First-principles data

CoFe (#221), (110) surface plane, t_film = 3.9 Å | revPBE | magnetization M 2.29 μB per atom
MnFe2Ni3 (P2/m) | WC | magnetization M 1.42 μB per atom